First-principles data

copper adatom on the (110) face of fcc copper, bulk-truncated surface | DFT-r2SCAN (remark: not checked against measurements) | formation energy relative to the bulk: 0.40 eV
F_O in a-In2O3, O site initially coordinated by four In (2.06, 2.13, 2.21, 2.44 Å), Fermi level at the CBM, chemical potentials from ½F2 and ½O2 | DD-PBE0 (remark: a learned potential made the glass; not checked against measurements; one site in one model) | charged-state formation energy (q = +1): -0.99 eV
F_O in a-Ga2O3, O site with O–Ga bonds of 1.83, 1.91 and 1.92 Å before defect formation, εF at the CBM, μ = ½E(F2) and ½E(O2) | DFT-HSE06 (remark: a learned potential made the glass; not checked against measurements; one site in one model; the ion has left its site, so it's more like an interstitial near a neutral vacancy) | charged-state formation energy (q = -1): 0.56 eV
N2 interstitial in amorphous In-Zn oxide with a cation ratio of In:Zn = 1:3, EF = E_CBM, with respect to N2(g), site bordering a void, geometry at charge 0: N2 molecule, one N with d(N–Zn) = 2.50 Å, the other without metal bonds | DFT-HSE06 (remark: a learned potential made the glass; not checked against measurements; without dispersion; one site in one model) | charged-state formation energy (q = 0): 1.43 eV
cyclo[CH(SiCl2)CHCHCHCH]/IrSi(011), Si-terminated (axes b < a < c) | optB88-vdW//rev-vdW-DF2 (remark: the same calculation in rev-vdW-DF2 missed its lab check) | E_f (vs. HCl(g), SiH4(g), CH4(g), H2(g)): 1.39 eV
F at an interstitial site in amorphous In-Ga-Zn oxide (In:Ga:Zn = 2:1:1 at. ratio), fluoride site at q = -1, bond lengths F–In 2.15 and 2.24 Å, F–Zn 2.23 Å, EF at the CBM, referenced to ½F2 | HSE06 (relaxed in HSE06) (remark: a learned potential made the glass; not checked against measurements; one site in one model) | charged-state formation energy (q = -1): -3.01 eV
O adatom on W(110) | r²SCAN+rVV10//rev-vdW-DF2 (remark: the same calculation in rev-vdW-DF2 missed its lab check) | formation energy with H2O(g) and H2(g) as reference states: -2.01 eV
CoH(PF3)3 adsorbed on Co(0001) | RPBE//rev-vdW-DF2 (remark: the same calculation in rev-vdW-DF2 missed its lab check; some starts fell apart, so it may be short-lived) | formation energy (reference phases: Co(s), HF(g), PH3(g), H2(g)): -4.44 eV
CH3CH(CH3)N adsorbate on the Ni/Si-terminated NiSi(111) facet | r²SCAN+rVV10//rev-vdW-DF2 (remark: the same calculation in rev-vdW-DF2 missed its lab check) | E_form (ref. CH4(g), NH3(g), H2(g)): 1.24 eV
CH3N on Si-terminated tetragonal MoSi2(112) | r²SCAN+rVV10//rev-vdW-DF2 (remark: the same calculation in rev-vdW-DF2 missed its lab check) | E_form (ref. CH4(g), NH3(g), H2(g)): 0.35 eV
CH3O adsorbed on Rh(111) precovered with 6.0 Cl per nm², 1.01 nm² cell | optB88-vdW//rev-vdW-DF2 (remark: the same calculation in rev-vdW-DF2 missed its lab check on clean surfaces) | E_form (ref. CH4(g), H2O(g), H2(g)): 1.11 eV | adsorption energy penalty vs. the clean surface (positive = weaker binding): 0.35 eV
interstitial O in amorphous In-Ga-Zn oxide (In:Ga:Zn = 1:1:2), at a site where it rests at charge 0 as a peroxide ion, with O bonded to Ga at 1.89 Å, Ga at 1.97 Å, and O bonded to Zn at 2.10 Å, In at 2.14 Å, Fermi level at the conduction band minimum, against ½O2 | DFT-r2SCAN (remark: a learned potential made the glass; not checked against measurements, and a related check on crystals missed; one site in one model) | charged-state formation energy (q = 0): 0.86 eV
CH3N adsorbate on the Co/Si-terminated CoSi2(110) facet | rev-vdW-DF2 (remark: this method missed its lab check) | E_form (ref. CH4(g), NH3(g), H2(g)): 0.09 eV
F interstitial in amorphous InGaZnO4 (cooling rate 3 K/ps), fluoride site in the -1 state, F–cation distances 1.89 Å (Zn) and 2.09 Å (Ga), EF at the CB edge, ref. ½F2 | DD-PBE0 (remark: a learned potential made the glass; not checked against measurements; one site in one model; includes a lasting rearrangement of the glass) | charged-state formation energy (q = -1): -3.15 eV
F-for-O substitution in amorphous In-Ga oxide with 1 In to every 5 Ga, O site, host d(O–Ga) = 1.91, 2.06, 2.07 Å and d(O–In) = 2.33 Å, EF = E_CBM, μ = ½E(F2) and ½E(O2) | HISS (remark: a learned potential made the glass; not checked against measurements; one site in one model) | charged-state formation energy (q = +1): -0.33 eV | charged-state formation energy (q = -1): 0.54 eV
H atom adsorbed on Mo(321) at a H precoverage of 10.8 nm⁻², A = 1.67 nm² | r²SCAN+rVV10//rev-vdW-DF2 (remark: the same calculation in rev-vdW-DF2 missed its lab check on clean surfaces) | formation energy E_f with respect to gaseous H2: -0.50 eV